[AM05] BiNbTe4 in Imma, (110)-oriented surface, 5.7-Å-thick slab: ionization energy = 4.55 eV
[PBEsol+D3(BJ)] Si3As3N in P63/m, (0001)-oriented surface, 9.6-Å-thick slab: ionization energy = 5.15 eV
[DFT-PBE] Sc2F3Br3, point defect Te_Br in a sheet, 1 out of 12 (remark: doubtful): ionization energy = 5.36 eV
[PBE+D3] Sn4SeS7 in P3m1, two-dimensional crystal, 2-layer (remark: doubtful): ionization energy = 6.53 eV